the aqueous oxidation of the Si-Si bond of SiF-Si at a corner of a ten-atom cage cut from silicon and capped with H, as on a (111) face (a cluster model of silicon) by H2O2 with HF, 3 further explicit waters, etchant at 1 mol/L, its parts already together, multistep oxidation | ωB97M-V/SMD//B3LYP-D4 (remark: this method missed its lab check) | Gibbs energy of activation at 25 °C taken as the largest increase from the reactants or any preceding minimum: 84.8 kJ/mol | log10 of the reaction rate per bond in 1/s from the Eyring equation at 25 °C with the preassociated etchant complex at 1 M: -2.1
amorphous phase of GeSe, reaction Ge-Se + H2 → Ge-H + H-Se of one molecule with one Ge-Se bond, attack at the Ge of one GeSe3 unit, 2.52 Å bond taken as typical, leaving Se shared by 2 Ge with a bridging angle of 109° | r2SCAN+rVV10 (remark: this method missed its lab check on reaction energies; a learned potential made the glass; the attacked bond doesn't fully break; includes a lasting rearrangement of the glass) | ΔG of reaction at 25 °C, 1 bar per gas: 1.56 eV | ΔG of reaction at 400 °C, 1 bar per gas: 2.00 eV | ΔG of reaction at 900 °C, 1 bar per gas: 2.58 eV
diamond cubic Si (space group Fd-3m), Ga on Si's site next to Ga on Si's site, net spin 1 μB at charge -1 and 0 μB at charge -2 | HSE06 (remark: the pair isn't bound at some charges; such values missed their lab check) | E_rel (q = -1, from the q = -2 geometry): 0.20 eV | mean number of phonons emitted (Huang–Rhys factor) on relaxing in charge state -1 from the charge -2 geometry: 8.7 | effective phonon energy ħΩ in charge state -1, along the -1/-2 configuration coordinate: 23 meV | E_rel (q = -2, from the q = -1 geometry): 0.24 eV | mean number of phonons emitted (Huang–Rhys factor) on relaxing in charge state -2 from the charge -1 geometry: 8.2 | effective phonon energy ħΩ in charge state -2, along the -1/-2 configuration coordinate: 29 meV
decomposition step of surface-bound cyclic CH₂CH₂CH₂CH₂CH₂CH₂ to cyclic CH₂CH₂CH₂CH₂CH₂CH plus adsorbed H on Rh(100) | harmonic transition-state theory on RPBE//rev-vdW-DF2 (remark: the reactant is unbound in this method, so this means little) | decadic logarithm of the forward rate coefficient in s⁻¹ at 200 °C: 6.0 | decadic logarithm of the forward rate coefficient in s⁻¹ at 300 °C: 7.1 | decadic logarithm of the forward rate coefficient in s⁻¹ at 400 °C: 7.9
(111) BaF₂ surface, reaction Ba* + 2 F* + 2 H(Me2amd)(g) → Ba vacancy + Ba(Me2amd)2(g) + 2 HF(g) (Me2amd = N,N'-dimethylacetamidinate) at a top Ba atom (originally bonded to 7 F), 1.48 nm² surface cell | HSE06-D3(BJ)//r2SCAN+rVV10 (remark: r2SCAN+rVV10 missed its lab check on which materials etch) | overall reaction energy, normalized per atom removed: 7.14 eV
bare monoclinic WO3(001), reaction AlMe3 → AlMe2* + Me* (dissociative adsorption), 1.08 nm² cell | RPBE//r2SCAN+rVV10 (remark: r2SCAN+rVV10 missed its lab check on barriers) | transition-state energy relative to the separated reactants: 1.26 eV | ΔE‡_rev (referenced to an intermediate): 0.41 eV
amorphous In-Ga oxide (In:Ga = 2:1), O atom (bonded to 2 In and 1 Ga; 3.37 Å from the defect) at an O vacancy holding one H (charge +1; as H on metal; the missing O was bonded to 2 In and 2 Ga; nearest metals Ga at 2.0 Å, In at 2.0 Å, In at 2.2 Å, Ga at 2.5 Å and Ga at 3.7 Å) | r2SCAN (remark: not checked against measurements; a learned potential made the glass; without the cell's charged background, about 0.2 eV higher per unit of positive charge; with the core hole its sign may differ) | ΔEB(O 1s, initial state) with respect to the pristine-film O average: -0.25 eV | initial-state ΔBE(O 1s) vs. the same atom without the defect: 0.00 eV
Pca2₁ ZrO₂ with Ge on 6.25% and Sn on 6.25% of the cation sites, fully relaxed, one Zr₂₈Ge₂Sn₂O₆₄ special quasirandom structure (SQS), single-domain, x_1 along the long axis and x_3 along P, with P referenced to fluorite | PBEsol (remark: not checked against measurements; uncertain, as one strain is very soft) | piezoelectric modulus d33: -3.5 pm/V | piezoelectric modulus d31: -10.9 pm/V | piezoelectric modulus d32: -3.1 pm/V | piezoelectric modulus d15: -10.5 pm/V | piezoelectric modulus d24: 11.8 pm/V
reaction H2* → 2 H* on Si-terminated PtSi(011) (axes b < a < c) precovered with 5.1 CH3 per nm², surface cell area 1.58 nm² | harmonic transition-state theory on RPBE//rev-vdW-DF2 | decadic logarithm of the forward rate coefficient in s⁻¹ at 200 °C: -0.5 | decadic logarithm of the forward rate coefficient in s⁻¹ at 300 °C: 1.2 | decadic logarithm of the forward rate coefficient in s⁻¹ at 400 °C: 2.5 | log10 of the reverse rate constant in s⁻¹ at 300 °C, per site at unit coverages: 8.4 | log10 of the reactive uptake coefficient at 300 °C, excluding site blocking by the layer: -11.1
(001)-oriented polar orthorhombic HfO₂ (space group Pca2_1) between short-circuited (110)-oriented molybdenum electrodes, 8 cation planes thick, bcc Mo strained to fit the film, abrupt single-domain model, polarization counted from cubic fluorite, with 1/2 O removed and 1/2 N added for each outermost cation at its top interface, polarized away from the top interface | r2SCAN+rVV10 (remark: not checked against measurements) | polarization along the film normal for the mid-film structure at zero electric field, with respect to cubic fluorite: 56.6 μC/cm² | electric displacement field at the center of the film: 57.3 μC/cm² | out-of-plane strain εzz in the middle of the film (vs. bulk at the same in-plane lattice constants): -0.2 % | average out-of-plane polar displacement of cations relative to anions in the bulk: 0.29 Å
Ge, chromium on a lattice site, at the measured lattice, charge -1, spin 3/2, about C3v symmetry, nucleus: Ge with 3 Ge at 2.43 Å and 1 Cr at 2.45 Å, 2.45 Å from the atom with the most spin | HSE06 (remark: may be spin-contaminated; sensitive to the k-mesh) | ∫(ρ↑ − ρ↓) dV over the atom's Voronoi cell: -0.019 electrons | l = 0 projected spin population in the atom's PAW sphere: -0.012 electrons | l = 1 component of the spin population in the atom's PAW sphere: -0.036 electrons | d-orbital spin population in the atom's PAW sphere: 0.006 electrons
4H-SiC (space group P63mc), Mg on Si's site next to S on C's site, 4H polytype, charge +1, spin 1/2, on the quasi-cubic site of C and the quasi-cubic site of Si, about C1 symmetry, nucleus: S with 3 Si at 2.16 to 2.17 Å and 1 Mg at 2.36 Å, part of the defect, 3.29 Å from the atom with the most spin | PBEsol on HSE06 geometries | CQ(³³S): 11.8 MHz | ∫(ρ↑ − ρ↓) dV over the atom's Voronoi cell: 0.006 electrons